DFT results

- BuOH adsorbed on bare Ru(0001), molecular adsorbate, areal density 0.99 nm⁻²: vdW-DF2 shortest O_ads–Ru_surf bond distance 2.38 Å